Formula  Method  Remark  Result
single Ni_Al defect 1.1 Å beneath the Al-terminated Al3Ti(110) surface  rev-vdW-DF2  -  height of Ni above the clean surface's top atoms -1.24 Å; displacement of Ni from the lattice site 0.13 Å; distance from Ni to the nearest Al 2.66 Å; distance from Ni to the nearest Ti 2.78 Å; Bader charge of Ni -1.05 e; largest displacement of a host atom 0.19 Å
Cu in place of one Si atom 2.5 Å below the Si-terminated tetragonal WSi2(112) surface  rev-vdW-DF2  this method missed its lab check on pure metals  substitution energy (Cu taken from solid Cu, Si returned to solid Si) 1.23 eV; segregation energy (from the like site 4.4 Å deep, negative if this site is favored) -0.30 eV